At the MACE-MPA-0 (machine-learned potential) level, Sr2ZrTiO6 (Amm2) (started as Amm2) shows a shear modulus (Hill average) of 46.58 GPa, a Young's modulus (Hill average) of 124.1 GPa, a Poisson's ratio (Hill average) of 0.332, a longitudinal speed of sound in a polycrystal of 6.124 km/s, a transverse speed of sound in a polycrystal of 3.073 km/s and an elastic Debye temperature of 427.7 K.

At the PET-OMAD-S+D3(BJ) (machine-learned potential) level, wurtzite InP (P63mc) shows a shear modulus (Hill average) of 30.22 GPa, a Young's modulus (Hill average) of 79.22 GPa, an elastic constant C11 of 111.0 GPa, an elastic constant C12 of 52.69 GPa, an elastic constant C13 of 42.49 GPa and an elastic constant C33 of 130.2 GPa. As measured, InP (F-43m) has a shear modulus of 33 GPa and a Young's modulus of 95 GPa (polycrystal).

According to SevenNet-l3i5 (machine-learned potential), Ti₂NbN₃ (Immm) has a shear modulus (Hill average) of 120.4 GPa and a Young's modulus (Hill average) of 319.0 GPa.

At the PBEsol level, Ba2PSbO6 (Fm-3m) shows a shear modulus (Hill average) of 77.10 GPa, a Young's modulus (Hill average) of 198.1 GPa, a Poisson's ratio (Hill average) of 0.285, a longitudinal speed of sound in a polycrystal of 6.215 km/s and a transverse speed of sound in a polycrystal of 3.409 km/s.